Computed values

* α-Al2O3 (R-3c), Tc on Al's site, net spin 1 μB at charge -1 and 0 μB at charge -2: HSE06 (remark: a lower electronic state was found; such values missed their lab check) emission width at 0 K (hole capture at charge -2) 0.72 eV
* monoclinic HfO2, complex formed by tungsten on the hafnium site and silicon on the hafnium site (WHf–SiHf), total magnetic moment 1 μB for q = -1 and 2 μB for q = -2, metastable configuration at q = -2: DD-r²SCAN (remark: may be a broken-symmetry spin state; the host also self-traps holes; such values missed their lab check) emission width at 0 K (hole capture at charge -2) 0.62 eV